Calculated properties

ωB97X-D3(BJ) gives gaseous SnMe3(OiPr)⁺ (doublet, cation of: isopropoxotrimethyltin) a Sn-C distance (center to ligand) of 2.106 Å, a Sn-O distance of 2.194 Å, a C-Sn-C angle of 118 degrees, a smallest C-Sn-O angle of 96 degrees and a largest C-Sn-O angle of 101 degrees.